Calculated properties

InSbS₃ in C2/m, (100) biaxial strain, ε = -1% by LDA => E_strained − E_unstrained 1.579 meV atom⁻¹, average of the two in-plane principal stresses (tension taken as positive) -1.108 GPa
MgScAu₂Si₂ in P6̄m2 by HSE06 => wavenumber of the lowest-lying optical phonon at the Brillouin zone centre (negative if imaginary) 77.28 1/cm
Pb₂Bi₂STe₄ in R3m by HSE06 => computed E_g 0.6 eV
YLuH₄S₄Cl₂ in Pm by PBEsol => direction-averaged optical dielectric constant 4.569, directionally averaged long-wavelength refractive index 2.138
Zr₂Si in I4/mcm, (001) plane strained biaxially by +1.6%, remaining dimensions unchanged by PET-OMat-S (machine-learned potential) (remark: without LO-TO splitting) => highest optical phonon frequency at Γ 313 1/cm
Ca₂NI in P6₃/mmc by mBEEF => atomic volume 23 Å3/atom
AgCd2InS4 in I-42m, -1.5% biaxial strain in the (001) plane by LDA => wavenumber of the lowest-lying optical phonon at the Brillouin zone centre (negative if imaginary) 41.47 1/cm
CuSc₄AlTe₈ in P4̄2m by PBEsol (remark: without LO-TO splitting) => highest optical phonon frequency at Γ 300 1/cm